Calculated properties

Crystal; Symmetry; Case; Functional; Ionization potential [eV]
B1 PbSe; -; (001)-oriented surface, 6.2 Å thick film; GGA-PBE; 4.55
Li₃PS₄; I-42m; (100)-oriented surface, 14.0 Å thick film; GGA-PBE; 5.79